Computed values

According to PBEsol, NNaSeSr2 in P4/mmm, tetragonal has a wavenumber of the lowest-lying optical phonon at the Brillouin zone centre (negative if imaginary) of 30.79 cm⁻¹, a reflectivity at 589 nm of 21.58 %, a n at 589 nm of 2.635, an extinction coefficient κ (λ = 589 nm) of 0.478, a n at 193 nm of 1.462 and an extinction coefficient κ (λ = 193 nm) of 1.704.
At the PBEsol level, TiNiGe in Pnma shows a wavenumber of the lowest-lying optical phonon at the Brillouin zone centre (negative if imaginary) of 111.6 cm⁻¹.
According to rVV10, SnPt4S3Se7 in P3m1 has a wavenumber of the lowest-lying optical phonon at the Brillouin zone centre (negative if imaginary) of 17.76 cm⁻¹.
At the PBEsol level, ScCo3B2 in P6/mmm (+3% uniaxial strain along [11-20], other dimensions held) shows a wavenumber of the lowest-lying optical phonon at the Brillouin zone centre (negative if imaginary) of 147.5 cm⁻¹.
At the vdW-DF2 level, CsH2N in Cm, monoclinic shows a wavenumber of the lowest-lying optical phonon at the Brillouin zone centre (negative if imaginary) of 33.52 cm⁻¹.
According to PET-MAD-S 1.6 (machine-learned potential), RhPdAs in P4/nmm has a wavenumber of the lowest-lying optical phonon at the Brillouin zone centre (negative if imaginary) of 50.52 cm⁻¹.
At the PBEsol level, InSb2Ti6 in P-62m, hexagonal shows a wavenumber of the lowest-lying optical phonon at the Brillouin zone centre (negative if imaginary) of 83.88 cm⁻¹.
According to GFN1-xTB (tight binding), Ge7Si3Sn2 in P3m1, trigonal has a wavenumber of the lowest-lying optical phonon at the Brillouin zone centre (negative if imaginary) of 25.19 cm⁻¹.
At the MACE-MPA-0 (machine-learned potential) level, ordered In0.4Al0.6P0.8Sb0.2 in Cm, monoclinic shows a wavenumber of the lowest-lying optical phonon at the Brillouin zone centre (negative if imaginary) of 63.47 cm⁻¹.
According to SevenNet-l3i5 (machine-learned potential), AgCl6Cu in P312, trigonal has a wavenumber of the lowest-lying optical phonon at the Brillouin zone centre (negative if imaginary) of 36.07 cm⁻¹.
According to SOGGA, ordered Ba0.5Sr0.5NbO3 in Fm-3m, cubic (pressurized to 7.5 GPa) has a wavenumber of the lowest-lying optical phonon at the Brillouin zone centre (negative if imaginary) of 70.05 cm⁻¹.
According to PET-MAD-S 1.6 (machine-learned potential), AlNbRh2 in P4/mmm, tetragonal has a wavenumber of the lowest-lying optical phonon at the Brillouin zone centre (negative if imaginary) of 116.8 cm⁻¹.